Calculations on NH on NH-precovered Ru(0001) (precoverage 5.9 nm⁻²) (1.02 nm² cell) with optB88-vdW//rev-vdW-DF2 (remark: the same calculation in rev-vdW-DF2 missed its lab check on clean surfaces) yield a formation energy (against NH3(g) and H2(g)) of -0.35 eV and a change in adsorption energy from the clean surface (positive if weaker) of 0.45 eV. Calculations on H adatom on Mo(110) already carrying 14.3 O atoms/nm² (1.12 nm² cell) with r2SCAN+rVV10//rev-vdW-DF2 (remark: the same calculation in rev-vdW-DF2 missed its lab check on clean surfaces; the layer rearranges into a higher form than its reference, and a lower one may exist; an adsorbed atom has sunk below the surface; the search may have missed a lower arrangement of the layer) yield a formation energy (against H2(g)) of 1.07 eV and a change in adsorption energy from the clean surface (positive if weaker) of 1.88 eV. With r²SCAN, we obtain for O interstitial defect in a low-density amorphous InGaZnO$_4$ network (4.75 g cm⁻³) (at a site where it rests at charge 0 as a peroxide ion, with O bonded to Ga at 1.84 Å, and O bonded to Zn at 1.90 Å, In at 2.18 Å, Fermi level at the conduction band minimum, against ½O2) (remark: a learned potential made the glass; not checked against measurements, and a related check on crystals missed; one site in one model) a formation energy (charge 0) of 0.64 eV and a formation energy (charge -2) of -1.03 eV. With r2SCAN+rVV10//rev-vdW-DF2, we obtain for Rh(cod)Cp adsorbed on Rh(111) precovered with 5.7 NH per nm² (1.57 nm² cell, cod: 1,5-cyclooctadiene) (remark: the same calculation in rev-vdW-DF2 missed its lab check on clean surfaces; the slab's lower magnetic state isn't used) a formation energy (against Rh(cod)Cp(g)) of -1.28 eV. With rev-vdW-DF2, we obtain for Ir* on Ir(111) in the presence of 9.7 preadsorbed O* per nm² (1.03 nm² cell) (remark: this method missed its lab check on clean surfaces; the layer rearranges into a higher form than its reference, and a lower one may exist; the search may have missed a lower arrangement of the layer) a formation energy (against Ir(s)) of 1.09 eV and a change in adsorption energy from the clean surface (positive if weaker) of -0.74 eV.